Task: estimate the r2SCAN with semicore states result for an O atom (bonded to 1 In, 1 Ga and 1 Zn at 1.82 to 2.10 Å) (the higher in coupling of 2 such) in amorphous InGaZnO4 of low density (4.75 g/cm³) (defect-free, quenched sample 8) (remark: such values missed their lab check; a learned potential made the glass).
Answer: quadrupole coupling C_Q of ¹⁷O 5.86 MHz